## MgAl (Pm-3m)
DFT-PBEsol results
remark: without LO-TO splitting
highest zone-center phonon frequency: 268 cm-1

## BaIrPdO6 (P312), -0.8% biaxial strain in the (0001) plane
DFT-HSE06 results
theoretical band gap: 1.53 eV

## LaIn2Ge2 (P-3m1)
BEEF-vdW results
formation energy: -0.33 eV/atom

## Ta4Nb2C3 (P31m)
SevenNet-l3i5 (machine-learned potential) results
bulk modulus: 247 GPa